{"compound": "YSiO", "space_group": "R-3m", "system": "Si-site As (As_Si), substituted fraction x = 1/14", "method": "r2SCAN", "unit-cell parameter a [Å]": 3.775, "unit-cell edge length c [Å]": 25.12, "doped-site bond distance d_avg, averaged over the 3 nearest neighbours [Å]": 2.453, "atomic volume change ΔΩ/Ω_0 [%]": 0.085}